Simulation summary

orthorhombic ordered MoSe₁.₅Te₀.₅ in Imm2, +3% (010) biaxial strain by r²SCAN+D3(BJ) → conduction-band effective mass 0.62 mₑ
hexagonal AuCs₆CuO₂ in P-6m2, -0.5% (0001) biaxial strain by PBEsol (remark: doubtful) → c 6.956 angstrom, perpendicular strain ε_⊥ along the (0001) normal -0.112 %
fluorite-type O₂Si in Fm-3m by non-SCC DFTB (tight binding) → energy relative to the P43212 phase 1594 meV per atom
monoclinic CGe₂Si₄ in Cm, -2% (010) biaxial strain by LDA → theoretical bandgap 0.00 eV